First-principles data

HSE06 hybrid DFT gives ZrTaSnTe<sub>6</sub> [Cm] an average DOS within approximately ±0.2 eV of the Fermi level of 0.199 states/eV per atom.
r2SCAN+SOC gives ScRh<sub>4</sub>Ga<sub>3</sub> [R-3m] an average DOS within approximately ±0.2 eV of the Fermi level of 0.287 states/eV per atom.
r2SCAN meta-GGA predicts that WTi<sub>5</sub>Al<sub>2</sub> [P-4m2] has an average DOS within approximately ±0.2 eV of the Fermi level of 1.123 states/eV per atom, a near-E<sub>F</sub> spin polarization of 18.62 % and a maximum local spin moment of 0.424 μB.
HSE03+SOC gives Ca<sub>2</sub>PdPtAu<sub>2</sub>Al<sub>4</sub> [Amm2] an average DOS within approximately ±0.2 eV of the Fermi level of 0.435 states/eV per atom.
HSE12s predicts that Hf2W [C2/m] has an average DOS within approximately ±0.2 eV of the Fermi level of 0.657 states/eV per atom.
GGA-PBEsol predicts that Fe<sub>4</sub>Ni<sub>3</sub>Mn [Pmmm] (remark: doubtful) has an average DOS within approximately ±0.2 eV of the Fermi level of 0.724 states/eV per atom, a near-E<sub>F</sub> spin polarization of -34.54 %, a shear modulus (VRH average) of 115.4 GPa, an E<sub>VRH</sub> of 290.5 GPa, a maximum local spin moment of 2.506 μB and a Voigt-Reuss-Hill Poisson ratio ν<sub>VRH</sub> of 0.258.
GGA-PBEsol predicts that Eu<sub>3</sub>Sn<sub>2</sub>Se<sub>2</sub>Te<sub>3</sub> [C2/m] (lattice fixed to that of Cd<sub>3</sub>Sn<sub>2</sub>Se<sub>2</sub>Te<sub>3</sub>) (remark: doubtful) has an average DOS within approximately ±0.2 eV of the Fermi level of 1.113 states/eV per atom.
LDA (VWN) predicts that Nb<sub>3</sub>Co<sub>4</sub>Al [P4/mmm] has an average DOS within approximately ±0.2 eV of the Fermi level of 0.673 states/eV per atom.